{"compound": "Y2PtCu3", "space_group": "Pmm2, #25", "method": "r2SCAN", "Pt-site Vzz [×10²¹ V/m²]": 22.8, "Pt-site field-gradient asymmetry parameter": 0.17}
{"compound": "Gd4Au2O9", "space_group": "Pbcn, #60", "method": "r2SCAN", "Au-site Vzz [×10²¹ V/m²]": 9.57, "Au-site field-gradient asymmetry parameter": 0.34, "Au quadrupolar coupling magnitude [MHz]": 127, "highest pure quadrupole resonance frequency of gold [MHz]": 64.5}